3C-SiC in F-43m, Pd on C's site, charge +2, no free-carrier scattering, 1e20 defects/cm³, 300 K, relaxation-time approximation
functional: HSE06 (partly with r²SCAN force constants) + T-matrix and Boltzmann transport
remark: the same calculation in r2SCAN missed its lab check on dopants that give free carriers; the defect's scattering is probably a little low; may not be converged in the phonon mesh; from a small supercell, whose images affect the defect strongly
frequency below which phonons carry 50% of the heat: 4.9 THz
phonon mean free path at 50% cumulative thermal conductivity: 290 nm

amorphous In-Ga oxide (In:Ga = 2:1), interstitial H (charge 0; as H on metal; nearest metals In at 2.1 Å, Ga at 2.7 Å, In at 2.8 Å, In at 3.2 Å and Ga at 3.2 Å)
functional: r²SCAN
remark: not checked against measurements; a learned potential made the glass; the structure isn't a minimum in HSE06; this form is never the stable one in HSE06
overall ESR hyperfine broadening from In, Ga and H nuclei (standard deviation σ): 28.3 mT
rms width of the whole ESR spectrum from In, Ga and H hyperfine coupling with the dominant nucleus omitted: 19.2 mT
spin participation number divided by the number of atoms in the cell (N ≈ 180): 0.019

neutral Xe atom interacting with a neutral Hg atom in vacuum, pair energy minus the sum of the isolated-atom energies, lowest state found
functional: scalar-relativistic MP2
remark: not checked against measurements
interaction potential at an internuclear distance of 0.45 Å: 6409.0 eV
interaction potential at an internuclear distance of 0.5 Å: 4659.5 eV
interaction potential at an internuclear distance of 0.6 Å: 2623.5 eV
interaction potential at an internuclear distance of 0.7 Å: 1528.2 eV
interaction potential at an internuclear distance of 0.8 Å: 933.1 eV
interaction potential at an internuclear distance of 0.9 Å: 590.1 eV

4H-SiC (P63mc) with In on 2.78% of the C sites (1.3×10²¹ cm⁻³), periodic array of neutral dopants, site beside 4 Si (hexagonal), at the undoped r2SCAN lattice, site symmetry 3m, no spin-orbit coupling
functional: LAK on r²SCAN geometries
remark: not checked against measurements; another form is close in energy, and other methods may prefer it
computed mean energy of the third-lowest majority-spin impurity band in the gap (above the valence band edge): 1.79 eV
computed bottom of the third-lowest majority-spin impurity band in the gap (above the valence band edge): 1.45 eV
computed top of the third-lowest majority-spin impurity band in the gap (above the valence band edge): 2.07 eV
filling of the third-lowest majority-spin impurity band in the gap: 99 %
share on In of the third-lowest majority-spin impurity band in the gap: 31 %
share on In's neighbors of the third-lowest majority-spin impurity band in the gap: 25 %

diamond (C), substitutional Pt impurity (Pt$_{\mathrm{C}}$), -1 charge state with 3 unpaired e⁻, excluding scattering by free carriers
functional: PBEsol (partly with r²SCAN force constants) + T-matrix and Boltzmann transport
remark: the same calculation in r2SCAN missed its lab check on dopants that give free carriers; leaves out scattering by the defect's spin or reorientation; from a small supercell, whose images affect the defect strongly
defect concentration at which κ$_{latt}$(300 K) is 10% below its defect-free value: 1.3e+18 per cm³
defect concentration at which κ$_{latt}$(300 K) is 50% below its defect-free value: 1.8e+19 per cm³

free-standing ZrO$_{2}$ slab (parent phase: polar orthorhombic Pca21, orientation: (111), cation layers: 5), polarization along c, fluorine substituted for oxygen 2:1 on both surfaces, 1 O replaced per surface per 46 Å² cell
functional: r²SCAN+rVV10
remark: not checked against measurements; it may have no barrier to the lower form; only metastable
mean bond length in cation plane 1 from the P+ surface: 2.111 Å
mean bond length in cation plane 2 from the P+ surface: 2.139 Å
mean bond length in cation plane 3 from the P+ surface: 2.134 Å
mean bond length in cation plane 4 from the P+ surface: 2.132 Å
mean bond length in cation plane 5 from the P+ surface: 2.104 Å

amorphous In-Ga mixed oxide with a molar In-to-Ga ratio of 1:1, O atom (bonded to 2 In and 1 Ga; 2.66 Å from the defect) at an O vacancy holding two H (charge +2; as one H on metal and a hydroxyl; the missing O was bonded to 1 In and 2 Ga; nearest metals In at 2.0 Å, Ga at 2.2 Å, Ga at 2.2 Å, Ga at 3.2 Å and In at 3.3 Å)
functional: r²SCAN
remark: such values missed their lab check; a learned potential made the glass; the structure isn't a minimum in HSE06
C_Q (e²qQ/h) of ¹⁷O: 5.39 MHz
EFG tensor asymmetry: 0.83

Sc3Ni4Ge4 in Immm, r2SCAN structure, axes a < b < c
functional: HSE06
ballistic conductance per unit area across the (111) plane: 0.314 ×10¹⁵ S/m²

amorphous organosilicate dielectric (SiCOH) averaging 0.67 methyl groups per silicon atom (simulated as Si$_{27}$C$_{18}$O$_{45}$H$_{54}$), reaction Si-CH3 + HBr → Si-Br + CH4 of one molecule with one Si-CH3 bond, one bond selected for low E$_{TS}$, r = 1.83 Å, θ(Si–C–X) = 110°/110°/113°, nearest neighbors of attacked Si: 3 O and 1 C, of leaving C: 3 H and 1 Si
functional: PBE0-D3(BJ) on r²SCAN+rVV10 geometries
remark: barely checked against measurements; the glass is a bond-switching model; probably about 0.2 eV too low, to judge by coupled cluster on molecules
E$_{TS}$ (vs. free gas + empty glass): 1.23 eV
barrier to reaction from the molecule's energetically most favourable state beside the bond: 1.59 eV

RuO$_{4}$ on hydroxylated α-Al$_{2}$O$_{3}$(0001) with 15.3 bridging OH per nm², non-dissociative adsorption, θ = 0.73 nm⁻²
functional: r²SCAN+rVV10
remark: not checked against measurements; the gap nearly closes, so it's sensitive to the cell and method
adsorbate binding energy E$_{b}$ (more negative = stronger binding): -0.64 eV

B-Nb$_{2}$O$_{5}$ in C2/c, substitutional Mg impurity at the Nb site (Mg$_{\mathrm{Nb}}$)
functional: DD-RSH-CAM
zero-phonon line (ZPL) for electron capture at q = -2: 2.69 eV
lattice relaxation energy for electron capture by the -2 charge state: 2.12 eV
mean phonon energy ħω for electron capture at q = -2: 56 meV
lower-bound Huang-Rhys factor for capture of an electron by the defect with charge -2: 37.5
classical CC-diagram barrier to nonradiative electron trapping by a defect of charge -2: 0.04 eV

Al on Hf's site in free-standing monolayer 1T-HfS2
functional: r²SCAN+rVV10
remark: depends on the cell's size; a carrier spreads over the cell; a lower bound, as the guest's own compounds aren't counted; not checked against measurements
E$_{form}$ of the neutral defect, Hf-rich, Al reference: fcc bulk: 3.55 eV
E$_{form}$ of the neutral defect, S-rich, Al reference: fcc bulk: -1.66 eV

gas-phase dissociative electron attachment e⁻ + V(OiPr)3 → V(OiPr)2 + OiPr⁻
functional: B2GP-PLYP-D3(BJ)//ωB97X-D3(BJ)
remark: not checked against measurements
thermodynamic threshold (T = 0 K): 1.77 eV

aqueous conversion of [Fe(C4H5NO4)(H2O)3]⁺ (octahedral, sextet, ligand bound by 1 amine N and 2 carboxyl O) to [Fe(C4H6NO4)(OH)(H2O)2]⁺ (octahedral, sextet, ligand bound by 1 amine N and 2 carboxyl O, protonated at carboxyl O), balanced by liquid water; ligand, in any protonation state: iminodiacetate
functional: LC-ωPBE-D3(BJ)/SMD//B3LYP-D4 with no outer waters
remark: not checked against measurements
standard free energy change ΔG° at 25 °C: 19.0 kJ/mol

reaction 13/3 AlH3(N(CH3)3)(g) + TiBr4(g) → Al3Ti(s) + 4/3 AlBr3(g) + 13/3 N(CH3)3(g) + 13/2 H2(g)
functional: optB88-vdW//rev-vdW-DF2
remark: this method missed its lab check, putting depositions too far uphill
electronic contribution to the reaction energy: 0.18 eV
Gibbs free energy change at 200 °C for gaseous reactants and products each at 1 bar: -3.93 eV
Gibbs free energy change at 300 °C for gaseous reactants and products each at 1 bar: -4.73 eV
Gibbs free energy change at 400 °C for gaseous reactants and products each at 1 bar: -5.53 eV

Si-I, B–Zn complex (B$_{\mathrm{Si}}$–Zn$_{\mathrm{Si}}$), lowest-energy structure taken separately for each charge
functional: r²SCAN
remark: the spin is unsure
(−/0) CTL above the VBM: 0.10 eV
pressure coefficient of ε(0/-1) − E$_{V}$: 2 meV/GPa
pressure coefficient of E$_{C}$ − ε(0/-1): -20 meV/GPa

AlMe2Cl adsorbed on a free monolayer of h-BN, non-dissociative adsorption, θ = 0.74 nm⁻²
functional: r²SCAN+rVV10
remark: not checked against measurements; counts from the monomer, though the vapour can be largely dimers
adsorbate binding energy E$_{b}$ (more negative = stronger binding): -0.61 eV

free-standing HfO$_{2}$ slab (parent phase: polar orthorhombic Pca21, orientation: (100), cation layers: 6), peroxide-type oxygen adsorption on both sides, 2 O per side per 25 Å² cell, polar c-axis
functional: r²SCAN+rVV10
remark: not checked against measurements
mean cation–O bond length for 3-coordinate O at the surface: 2.07 Å
average Bader charge of surface O_3c: -1.30 e
mean cation–O bond length for 4-coordinate O at the surface: 2.21 Å
average Bader charge of surface O_4c: -1.35 e
mean bond length of peroxide O bound to 1 cation (at the surface): 2.01 Å
mean Bader charge of peroxide O bound to 1 cation (at the surface): -0.48 e

neutral Mg atom interacting with a neutral P atom in vacuum, collision: head-on, energy: CM frame, electronic state: lowest found
functional: scalar-relativistic MP2
remark: not checked against measurements
closest-approach distance at 3000 eV: 0.231 Å

α-cristobalite SiO$_{2}$(101) surface with a single-silanol density of 4.9 nm⁻², reaction O-Hf(C5H5)(NMe2)2* + OH → O-Hf(C5H5)(NMe2)(OH)* + NMe2 (ligand's substitution by a radical; following O-H* + HfCp(NMe2)3 → O-Hf(C5H5)(NMe2)2* + HNMe2; the grafted Hf is bonded to one O of the surface), slab model with a 1.63 nm² lateral cell
functional: rev-vdW-DF2//r²SCAN+rVV10
remark: not checked against measurements
reaction energy from separated reactants to separated products: -1.77 eV

near-interface Si dangling bond backed by three C, SiO$_{2}$ on the polar faces of 4H-SiC, model 3, 0.6 Å into the 4H-SiC from interface 1, the Si face, (0001), of 4H-SiC against SiO2, total charge +1, reaction: Si-H + H on an anion → bare Si + H2
functional: HISS
remark: one path at one site in one model; the reactants have a lower arrangement; the same calculation in HSE06 missed its lab check
energy of the initial state relative to the neutral dangling bond alone, H2 in the gas and a hole at the valence edge of 4H-SiC: -2.38 eV

polar orthorhombic (Pca21) HfO2 with Ba on 3.12% of the cation sites and compensating vacancies on 1.56% of the O sites, clamped to the polar phase's (111) plane at -1% biaxial strain, in its own lowest orientation, one quasi-random Hf31BaO63 cell
functional: r²SCAN+rVV10
effective coordination number of barium: 6.9
average bond length of Ba: 2.581 Å
effective coordination number of hafnium: 6.7
average bond length of Hf: 2.122 Å
effective coordination number of oxygen: 3.3
average bond length of O: 2.122 Å

amorphous HfO2 on amorphous SiO2, Hf atom (bonded to 7 O at 2.06 to 2.33 Å; 3.3 Å into the amorphous HfO2 from the interface) in a stack
functional: r²SCAN ΔSCF on HSE06 geometries
remark: atoms' shifts narrowly missed their lab check; one small model of the interface; the frozen core made Hf's shifts 21% too large in test molecules
Hf 4f CLS vs. mean BE inside a-HfO$_{2}$: 0.21 eV

non-crystalline Ga$_{2}$O$_{3}$, one He atom, at the migration bottleneck of one glass model, inside a ring with 5 Ga and 5 O members, centred 1.43 Å from the nearest atom before gas insertion, tightest contact 2.12 Å from guest He to host O
functional: r²SCAN on r²SCAN+rVV10 geometries
remark: not checked against measurements; a learned potential made the glass; bonds of the glass change
energy barrier for permeation from the gas phase to the highest saddle point on the most favourable path through the glass: 1.61 eV
diffusion activation energy E$_{D}$ (maximum along the most favourable pathway through the glass, measured from the most stable site): 1.55 eV

SiFClI$_{2}$ → SiClI$_{2}$ + F (gas phase)
functional: B2GP-PLYP-D3(BJ)//ωB97X-D3(BJ)
remark: not checked against measurements
bond strength (BDE, 0 K): 6.20 eV

gas-phase OH⁺ formation via e⁻ + CoO(OH)$_{2}$ → CoO(OH) + OH⁺ + 2e⁻
functional: B2GP-PLYP-D3(BJ)//ωB97X-D3(BJ)
remark: not checked against measurements; the double hybrid and the other functionals disagree
thermodynamic threshold (T = 0 K): 14.26 eV

a-Si$_{3}$N$_{4}$ with an areal density of 4.3 per nm² for NH$_{2}$ and 4.3 per nm² for NH, reaction N-H* + HfCp2Cl2 → N-Hf(C5H5)Cl2* + CpH (HfCp2Cl2 = dichlorobis(cyclopentadienyl)hafnium), 1.16 nm² of surface per supercell
functional: r²SCAN+rVV10
remark: one patch of a glass that a learned potential made; the slab has a lower form
d$_{TS}$(H–C) of the bond formed in the reaction: 1.30 Å
d$_{TS}$(Hf–N) of the bond formed in the reaction: 2.18 Å
N–H separation at the saddle point for the bond that breaks: 1.47 Å
lower limit of the transition-state imaginary frequency: 879 1/cm

zinc blende GaN with Mg on 2.08% of the cation sites and O on 2.08% of the anion sites, stress-free, one quasi-random Ga47MgN47O cell
functional: r²SCAN+rVV10
mean net Bader charge of Ga: 1.66 e
mean net Bader charge of Mg: 1.70 e
mean net Bader charge of N: -1.66 e
mean net Bader charge of O: -1.41 e

α-AlF$_{3}$, substitutional As impurity at the Al site (As$_{\mathrm{Al}}$)
functional: r²SCAN with HSE06 band edges
remark: an unsure finite-size correction; a charge may not be stable; the host's gap may be too narrow
(2−/−) CTL above the VBM: 8.96 eV
(2−/−) CTL below the CBM: 1.56 eV

hexagonal Al$_{5}$W in P6$_{3}$22, Al vacancy (V$_{\mathrm{Al}}$), 6g Wyckoff site of Al
functional: PBEsol + defect scattering theory
remark: not checked against measurements; only the initial slope, as a whole at.% may add far less; may not be converged with the cell's size
direction-averaged residual resistivity per atomic percent in the dilute limit: 11.5 μΩ cm per at.%

F dopant at the O site of amorphous In-Ga-O with cation ratio In:Ga = 1:2, relative to half a molecule each of F$_{2}$ and O$_{2}$, electron chemical potential at the CBM, O site with original nearest neighbours Ga at 1.94, 1.97 Å and In at 2.19 Å
functional: r²SCAN
remark: a learned potential made the glass; not checked against measurements; one site in one model; includes a lasting rearrangement of the glass
ΔE$_{f}$ (charge -1): 0.78 eV

otherwise bare Si(001)-(2×1), reaction I* + H* → HI(g) (recombinative desorption) at the two atoms of one dimer (Ge-I and Ge-H), slab model with a 2.36 nm² lateral cell
functional: RPBE//r²SCAN+rVV10
remark: not checked against measurements
energy change of reaction, final state = separated products: 1.55 eV
surface reaction energy excluding product desorption: 1.45 eV
energy cost of desorbing the gaseous product from the surface: 0.10 eV